Simulation summary

Formula, Space group, Case, Theory, Remark, Result
prereaction complex for the ligand exchange TiHBr3(g) + BH3(g) → TiH2Br2(g) + BH2Br(g), -, S = 0, ωB97X-D3(BJ), -, r(B–Br) for the bond made in the reaction 3.62 Å; MBO(B–Br) for the bond formed during the reaction 0.00
gas-phase dissociative ionization e⁻ + P(NH2)(OtBu)2 → P(OtBu)2⁺ + NH2 + 2 e⁻, -, -, B2GP-PLYP-D3(BJ)//ωB97X-D3(BJ), not checked against measurements, thermochemical threshold E_th(0 K) 9.25 eV
bond-breaking step that turns adsorbed CH3C(CH)O into adsorbed CH2C(CH)O plus hydrogen adatom on Al/Ru-terminated RuAl(110), -, -, rev-vdW-DF2, this method missed its lab check, energy barrier for the surface reaction from the adsorbed initial state 0.67 eV
"thermal ALD of Ru on Ru(0001) from Ru(dmbd)(CO)3, then H2O", -, "doses: 10 Pa for 2 s then 100 Pa for 10 s, with 5 s purges, dmbd: 2,3-dimethylbutadiene", a mean-field microkinetic model on optB88-vdW//rev-vdW-DF2 (worse than guessing on published processes), "this model missed its lab check; the model has no sink for the precursor's carbon, so any that stays limits growth; self-limited growth", net Ru gain per ALD cycle at a substrate temperature of 300 °C 3.4 atoms/nm²; net Ru gain per ALD cycle at a substrate temperature of 400 °C 4.1 atoms/nm²
Ga vacancy near the interface of SiO2 on polar GaN, -, "d = 0.6 Å from interface 1 into GaN, (0001) Ga-face of GaN abutting SiO2, NN: 3 N + 1 O", r2SCAN meta-GGA, one site in one model; a metastable level in HSE06; includes a wider rearrangement of the stack; the carrier is trapped on other atoms nearby; the same calculation in HSE06 missed its lab check, (+2/+1) charge transition level above the VBM of GaN 0.16 eV
a regular Al-O bond near the interface of Al2O3 on GaN(0001), -, "1.1 Å into the amorphous Al2O3 from interface 2, the N face, (000-1), of GaN against Al2O3, total charge 0, reaction: Al-O + H2 → Al-H + H-O", r2SCAN meta-GGA, "one path at one site in one model; only H's modes are counted, with one too many at the saddle; not checked against measurements", "ZPE correction to E_a,fwd with ordinary hydrogen (protium) 0.057 eV; forward-barrier shift from zero-point motion with deuterium 0.040 eV; zero-point energy correction to the reverse barrier for hydrogen -0.032 eV; change in reverse barrier height due to zero-point energy, D case -0.023 eV; zero-point vibrational energy (ZPVE) correction to the energy of reaction, with H 0.089 eV; change in reaction energy due to zero-point energy, deuterated 0.063 eV"
magnesium oxide, "Fm-3m, cubic", "Ga-vacancy pair (Ga_Mg–V_O), charge state 0, S = 1/2, approximately C_4v symmetry", PBEsol on HSE06 geometries, -, total spin-up minus spin-down population of the Ga atoms 0.23 electrons; total spin-up minus spin-down population of the Mg atoms 0.41 electrons; total spin-up minus spin-down population of the O atoms 0.36 electrons
Hf0.5Zr0.5O2/SiO2 gate stack on Si(001), -, Zr atom (bonded to 6 O at 2.01 to 2.34 Å; 2.2 Å from the defect's centre; 3.1 Å into the amorphous Hf0.5Zr0.5O2 from the SiO2/Hf0.5Zr0.5O2 interface nearest the channel's lower face) at an O vacancy (charge 0; 0.9 Å into the amorphous Hf0.5Zr0.5O2 from the SiO2/Hf0.5Zr0.5O2 interface nearest the channel's lower face) in a stack, PBEsol ΔSCF on HSE06 geometries, "atoms' shifts narrowly missed their lab check; one small model of the interface; without the defect, a final state kept from drawing electrons into an empty level; a final state kept from drawing electrons into an empty level", "change in the same atom's Zr 3d binding energy on introducing the defect -0.33 eV; initial-state part of the defect-induced Zr 3d BE shift (same atom, with vs. without the defect) -0.04 eV; final-state term of ΔE_B(Zr 3d) relative to the same atom in the defect-free model -0.29 eV"
am-HfO2 with a surface F concentration of 6.7 at./nm², -, "surface Hf atom (bonded to 3 O and 3 F; 2.7 Å below the adsorbate-free surface's top heavy atom) beside intact adsorbed H2O2, θ = 0.84 nm⁻²", PBEsol ΔSCF on r²SCAN+rVV10 geometries, "its lab check passed, but had no case like this; one small patch, and a learned potential made the glass; the surface is metastable, as it has a lower form; a bond of the surface opens; less sure for a transition metal in a compound", XPS chemical shift of Hf 4f7/2 from the substrate component 0.83 eV
amorphous TiSi2O6, -, one H2O molecule, r²SCAN+rVV10, "not checked against measurements; a learned potential made the glass; in some cells one of the path's saddles is unconfirmed, so the barrier may be too low, or a lower path may be missing", "overall permeation barrier along the optimal minimum-energy path (MEP) through the glass, referenced to the isolated gas species (5-cell median) 0.05 eV; median ZPE-corrected permeation barrier over 5 cells, from the free gas to the highest point of the easiest path through the amorphous network 0.16 eV; median diffusion barrier over 5 cells (highest point on the lowest-barrier path through the glass, relative to the lowest-energy site) 1.18 eV; median ZPE-corrected diffusion barrier over 5 cells, from the most stable site to the highest point of the easiest path through the amorphous network 1.20 eV"
MoSi2, I4/mmm, Cd migration by the interstitial mechanism, optB86b-vdW on r²SCAN geometries, "not checked against measurements; may not be converged with the cell's size; a lower, disordered structure isn't counted", "solution energy at the highest saddle point, relative to bulk Cd 8.00 eV"
wurtzite AlN, P63mc, "Be on Al's site next to a vacancy of Al, charge -1, spin 3/2, about Cs symmetry, nucleus: Al with 4 N at 1.87 to 1.89 Å, 5.02 Å from the atom with the most spin", DD-PBE0 on HSE06 geometries, a state with opposed spins is lower; the ground state is unsure, atomic spin population (Voronoi partitioning) 0.004 electrons
WC, P-6m2, "dissolved V, rich limits set by the pure elements or spontaneous vacancies, ignoring other compounds", PBEsol on r²SCAN geometries, the same calculation in r2SCAN missed its lab check, "Q (V_W mechanism, equilibrium, W-rich, from the most stable site) 10.42 eV; activation energy for W-vacancy-mediated diffusion at equilibrium under C-rich conditions, referenced to the most stable site 9.93 eV"
3-atom Sn cluster on Si(100)-(2×1):H with one H on each dimer atom, -, unreacted adsorbed state, rev-vdW-DF2, "the same calculation in r2SCAN+rVV10 missed its lab check; rests on an intact structure that is metastable against reacting with the surface; the heaped form may be barely stable, or a saddle", energy change on going from the flat-lying to the heaped or upright form -0.50 eV
α-cristobalite SiO2(101) with a single-silanol density of 4.9 nm⁻², -, "band of the O-H stretch of hydrogen-bonded OH bonded to Si (the lower in wavenumber of 2 such; one mode per cell) at the reacting site after the step O-Hf(C5H5)(NMe2)2* → O-HfH(C5H5)(NMe2)* + MeN=CH2 (earlier: HfCp(NMe2)3 binds at O-H and loses NMe2 as HNMe2), computational cell 1.6 nm² in area", r²SCAN+rVV10, not checked against measurements; the product may have lower forms, per-cell infrared absorption intensity for light polarized normal to the surface 43 km/mol
(111) surface of germanium with every outermost atom terminated by a single hydrogen atom, -, "etch step (*Ge)GeCl3 + HF(g) → *GeH + GeCl3F(g) (HF breaking the last Ge-Ge back bond), simulation box with 1.25 nm² in-plane area", transition-state theory on r²SCAN+rVV10, this method missed its lab check on barriers, log10 of the rate of passage through the TS in s⁻¹ per free site from the gas-phase reactant at 1 Torr and 25 °C -28.6; log10 of the rate of passage through the TS in s⁻¹ per free site from the gas-phase reactant at 1 Torr and 250 °C -15.2; log10 of the rate of passage through the TS in s⁻¹ per free site from the gas-phase reactant at 1 Torr and 600 °C -8.0; log10 of the elementary-step rate constant in s⁻¹ from the adsorbed state at T = 25 °C -23.6; log10 of the elementary-step rate constant in s⁻¹ from the adsorbed state at T = 250 °C -8.5; log10 of the elementary-step rate constant in s⁻¹ from the adsorbed state at T = 600 °C -0.5